First-principles data

Within r2SCAN meta-GGA, GaInFeMn in Pmmm, orthorhombic is found to have a lowest q = 0 optical phonon frequency ν_opt (minus sign if imaginary) of 114.2 cm^-1. Within DFT (PBEsol), AlRhWNb in P4mm, tetragonal is found to have a bulk modulus K of 217 GPa. Within MS-PBEl, Cu3TiS2Te2 in Cmm2 (remark: doubtful: it includes the strain energy of another functional's geometry) is found to have a ΔEf of -0.5 eV per atom. Zn₃MgCd₂S₂Se₄ in P1, triclinic was studied in PET-MAD-S 1.6+D3(BJ) (machine-learned potential), where its bulk modulus K equals 61 GPa. KNO₂ in Imm2, orthorhombic was studied in DFT-LDA, where its ΔEf equals -1.2 eV per atom. When KNO2 (rhombic) is measured, the formation enthalpy is -88.39 kcal/mol (298 K). Within DFT (PBEsol), Nb₃B₄ in Immm, orthorhombic (+1.5% shear deformation between [010] and [001]) (remark: without LO-TO splitting) is found to have a highest-frequency Γ mode without LO–TO splitting of 759 cm^-1. Within HSE06 hybrid DFT, Ga₄Ta₃HfSb₄ in I4mm, tetragonal is found to have a ΔEf of -0.3 eV per atom. Ca2LaTaSe6 in R-3 was studied in TPSSh, where its theoretical minimum vertical band gap equals 1.304 eV. TiLi₃NaS₄ in P-43m, cubic was studied in PET-OMat-S (machine-learned potential), where its Hill shear modulus equals 9.21 GPa, its aggregate Young's modulus Y (VRH) equals 24.39 GPa, its stiffness matrix element C11 equals 46.80 GPa, its stiffness matrix element C12 equals 11.37 GPa, its stiffness matrix element C44 equals 5.75 GPa and its Poisson's ratio from the Hill-averaged bulk and shear moduli equals 0.325. Within rev-vdW-DF2, Sc2Bi3Sb3S12 in R3 is found to have a theoretical band gap Eg of 1.7 eV. Ge₂SiC in R3m, rhombohedral was studied in r2SCAN meta-GGA, where its atomic volume equals 17 Å3/atom. CdAgAsS₄ in I-4, tetragonal (with the lattice vectors of AgZnAsS₄) was studied in GW (G0W0@r²SCAN), where its theoretical band gap Eg equals 2.7 eV.